DFT results

Formula & Symmetry & Case & Functional & Remark & Result \\
\hline
3C-SiC & F-43m & point defect Cd(C), charge state +4, free-carrier scattering neglected, defect concentration 1 × 10²⁰ cm⁻³ & r²SCAN + T-matrix and Boltzmann transport & this method missed its lab check on dopants that give free carriers & mean inverse phonon lifetime at 2 THz from the defect mass difference alone 1.1 ns⁻¹; mean inverse phonon lifetime at 3 THz from the defect mass difference alone 8.6 ns⁻¹; mean inverse phonon lifetime at 4 THz from the defect mass difference alone 62 ns⁻¹; mean inverse phonon lifetime at 6 THz from the defect mass difference alone 330 ns⁻¹; mean inverse phonon lifetime at 8 THz from the defect mass difference alone 86 ns⁻¹; mean inverse phonon lifetime at 12 THz from the defect mass difference alone 72 ns⁻¹ \\
aqueous conversion of [MoO3(C6H4NO2)(H2O)]⁻ (distorted octahedral, singlet, ligand bound by 1 carboxyl O and 1 ring N) to [MoO3(C6H4NO2)]⁻ (trigonal bipyramidal, singlet, ligand bound by 1 carboxyl O and 1 ring N) & - & balanced by liquid water; ligand, in any protonation state: picolinate & LC-ωPBE-D3(BJ)/SMD//B3LYP-D4 with no outer waters & not checked against measurements & standard Gibbs energy change (ΔG°, 25 °C) -7.1 kJ mol⁻¹ \\
rock salt AlN with Cr on 25% of the cation sites & - & stress-free, one quasi-random Al36Cr12N48 cell & r²SCAN & the same calculation in r2SCAN+rVV10 missed its lab check; a structure has almost no gap, so the k-mesh may be too coarse; an electronic state is unsure & energy referenced to the wurtzite polymorph -22.4 meV per formula unit \\
cubic Laves phase LaAl2 & Fd-3m & - & RPBE & not checked against measurements & total Fermi surface area, summed over both spins 18.8 Å⁻²; mean Fermi velocity v_F 4.23 ×10⁵ m/s; density of states at the Fermi level 0.724 states/(eV atom) \\
the reaction cyclo[CH(SiCl3)CHCHCHCH]* → cyclo[CH(SiCl2)CHCHCHCH]* + Cl* on Sc/Si-terminated ScSi(010) (axes c < a < b) & - & - & harmonic transition-state theory on r²SCAN+rVV10//rev-vdW-DF2 & the same calculation in rev-vdW-DF2 missed its lab check on barriers & lg(k_fwd/s⁻¹) at 200 °C 9.5; lg(k_fwd/s⁻¹) at 300 °C 10.0; lg(k_fwd/s⁻¹) at 400 °C 10.3; log10 of the reaction probability per incident gas molecule at 300 °C 0.0 \\
Heusler Ga2IrLi & - & - & RPBE & not checked against measurements & total Fermi surface area, summed over both spins 36.8 Å⁻²; mean Fermi velocity v_F 8.62 ×10⁵ m/s; density of states at the Fermi level 0.414 states/(eV atom) \\
clean W(100) & - & one impact of a neutral 15 eV He atom, incident along the normal, on a line that passes 1.81 Å from W at the top and 1.89 Å from W at the top, slab at 0 K & r²SCAN+rVV10 on r²SCAN geometries & not checked against measurements; one trajectory, not a mean & lasting energy change (of the relaxed slab holding the He and whatever left it, at rest, over the untouched slab and the free projectile) 5.71 eV \\
InGaZnO4 (amorphous, quench rate = 3 K/ps) & - & O atom (bonded to 3 In and 1 Ga; 3.82 Å from the defect) at interstitial H (charge +1; as a hydroxyl; nearest metals Zn at 2.5 Å, Zn at 2.6 Å, In at 2.7 Å, Zn at 2.9 Å and Zn at 3.0 Å) & r²SCAN & such values missed their lab check; a learned potential made the glass; the sign means little, as η is near 1 & C_Q (e²qQ/h) of ¹⁷O -2.25 MHz; electric-field-gradient (EFG) asymmetry η 0.94 \\
neutral Cu atom interacting with a neutral Ru atom in vacuum & - & for the lowest-energy unrestricted determinant found & scalar-relativistic Hartree-Fock & unlike r2SCAN's & net number of unpaired electrons at 1.5 Å 3 \\
silanol-terminated SiO2 (α-cristobalite, (101) face) with 4.9 single ≡Si–OH sites per nm² & - & Si atom (in a molecule with no bond to the surface; bonded to N and 3 C) of intact adsorbed SiMe3(NMe2), 0.61 nm⁻² coverage & HSE06 ΔSCF on r²SCAN+rVV10 geometries & its lab check passed, but had no case like this & binding energy E_b of the silicon 2p3/2 level with respect to the vacuum level of the surface without adsorbates (calibrated to one measured line) 106.14 eV; Si 2p3/2 CLS relative to the substrate component -2.55 eV \\
corundum (Al2O3) & - & point defect As(Al), defects of charge +2 at 1×10²⁰ cm⁻³, no scattering by free electrons or holes, mean over crystal directions & HSE06 (partly with r²SCAN force constants) + T-matrix and Boltzmann transport & the same calculation in r2SCAN missed its lab check on dopants that give free carriers; the defect's scattering is probably a little low & κ_L at 200 K 53.9 W/mK; κ_L at 400 K 22.6 W/mK; κ_L at 600 K 15.0 W/mK \\
Sc_Al + V_N complex at the (10-10)-plane 180° domain wall in wurtzite AlN & - & {10-10} inversion domain boundary, IDB* structure, charge state q = +1, defect at (0.333, 0.667, 0) and (0.667, 0.333, 0) in fractions of the nonpolar parent cell, defect coverage one per 93 Å² & r²SCAN+rVV10 & not checked against measurements; uncorrected for its images' field, which can attract the wall & energy of attraction between the defect and the domain wall (negative if they repel) 0.247 eV; magnitude of the energy change of the defect from one domain to the other 0.000 eV \\
amorphous InGaZnO_x (In/Ga/Zn molar ratio 1/3/2) & - & In atom (bonded to 5 O; 3.57 Å from the defect) at an O vacancy holding one H (charge -1; as H on metal; the missing O was bonded to 2 Ga and 1 Zn; nearest metals Zn at 1.9 Å, Ga at 2.0 Å, Ga at 2.7 Å, Ga at 3.2 Å and In at 3.4 Å) & LAK on r²SCAN geometries & such values missed their lab check, which had only other elements; a learned potential made the glass; metals trap two of the electrons, and in HSE06 such forms are almost never as stable as charge +1 & indium-115 quadrupolar coupling C_Q 178 MHz \\
B in place of one Ta atom 3.3 Å below the Si-terminated TaSi2(10-12) surface & - & B relaxes off the site & r²SCAN+rVV10 on rescaled rev-vdW-DF2 geometries & the same calculation in rev-vdW-DF2 missed its lab check on pure metals; metastable, as the impurity lies lower away from the site & substitutional impurity formation energy (μ_B set by gaseous BH3 minus 3/2 H2, μ_Ta by bulk solid Ta) 3.06 eV \\
hexagonal Laves phase Be2Re & - & - & r²SCAN with spin–orbit coupling & not checked against measurements & resistivity–mean free path product for transport along a, constant-λ approximation 11.4 ×10⁻¹⁶ Ω m²; c-axis ρ₀λ figure of merit in the constant-mean-free-path approximation 8.21 ×10⁻¹⁶ Ω m²; orientation-averaged ρ₀λ figure of merit in the constant-mean-free-path approximation 10.1 ×10⁻¹⁶ Ω m² \\
cleavage of the Sn–O bond by aqueous OH⁻ in the Sn(OH)3-OSn(OH)3 cluster model of SnO2 & - & hydrolysis in 1 M etchant with 3 extra explicit solvent waters & ωB97M-V/C-PCM//B3LYP-D4 & this method missed its lab check; the change with temperature is unreliable; the metal has fewer neighbors than in many solids, so may react far more easily than its film; the metal may hold too few waters; ωB97M-V's barriers on metals are below measured ones; forms with a further bridge, which can be much lower, were left out & log10 of the per-bond transition state theory rate in s⁻¹ at 80 °C in 1 M etchant 6.1 \\
CH3CH2CH2 adsorbed on Si/Ti-terminated Ti5Si3(0001) & - & - & RPBE//rev-vdW-DF2 & the same calculation in rev-vdW-DF2 missed its lab check; its magnetic state may differ from rev-vdW-DF2's; the program warned about an electronic state & reaction energy of formation from gaseous CH4 and gaseous H2 1.56 eV \\
CH3–Si(111) with 100% coverage of the atop sites & - & surface Si atom (bonded to C and 2 Si, and to O of the adsorbate; 1.6 Å below the adsorbate-free surface's top heavy atom) beside reacted H2O2 (split into H2O (with no bond to the surface) and O (on Si)), 0.87 nm⁻² coverage & r²SCAN+rVV10 & other products may be lower & Si–C bond length 1.88 angstrom; d(Si–Si) 2.33 angstrom; surface–adsorbate Si–O bond length 1.63 angstrom \\
neutral Re atom interacting with a neutral Hg atom in vacuum & - & lowest-energy state found, with respect to the isolated atoms & scalar-relativistic ωB97M-V & not checked against measurements & E_int at R = 0.45 Å 7879.6 eV; E_int at R = 0.5 Å 5491.5 eV; E_int at R = 0.6 Å 2818.8 eV; E_int at R = 0.7 Å 1564.4 eV; E_int at R = 0.8 Å 906.9 eV; E_int at R = 0.9 Å 543.1 eV \\
TiO2:Ga (rutile, 2 Ga_Ti + 1 V_O in 8 f.u.) & - & coherent epitaxial (101) film on IrO2, most stable of the arrangements tested, P1 structure & r²SCAN+rVV10 & not checked against measurements; for one orientation of the dopants & ⟨Ga–X⟩ bond length 1.917 angstrom; shortest bond distance involving gallium 1.870 angstrom; effective coordination number (ECN) of gallium 5; maximum displacement of gallium atoms from their ideal sites 0.36 angstrom; ⟨Ti–X⟩ bond length 1.936 angstrom; shortest bond distance involving titanium 1.747 angstrom \\
Mg/Hf co-substituted GaN in the layered hexagonal phase, kept flat, with cation-site fractions of 12.5% and 12.5%, respectively & - & zero pressure, one Ga36Mg6Hf6N48 SQS & HSE06 on r²SCAN+rVV10 geometries & this method missed its lab check & theoretical band gap (counting any defect levels) 2.5 eV \\
amorphous In-Ga-Zn oxide (In:Ga:Zn = 1:3:6) & - & O atom (bonded to 1 Ga and 2 Zn; 3.81 Å from the defect) at interstitial H (charge -1; as H on metal; nearest metals Zn at 1.6 Å, Zn at 1.6 Å, In at 2.7 Å, Zn at 3.1 Å and Zn at 3.2 Å) & HSE06 on r²SCAN geometries & such values missed their lab check; a learned potential made the glass; usually not the lowest form at this charge; includes a lasting rearrangement of the glass & C_Q (e²qQ/h) of ¹⁷O 5.71 MHz \\
gaseous Ta(SH)4 & - & name: tetrakis(sulfanyl)tantalum & ωB97X-D3(BJ) & - & Hirshfeld charge of the tantalum atom 0.41 e; least positive Hirshfeld charge on one sulfanyl ligand -0.11 e; most positive Hirshfeld charge on one sulfanyl ligand -0.10 e; Hirshfeld spin density on Ta 0.77; lowest Hirshfeld spin population on one sulfanyl ligand 0.05; highest Hirshfeld spin population on one sulfanyl ligand 0.06 \\
zinc-blende AlAs & F-43m & interstitial Mg, with the pure elements as reservoirs & HSE06 & a lower state may be missing; the guest may have taken a host atom's site; not checked against measurements & formation energy (charge 0, Fermi level at VBM) 2.56 eV \\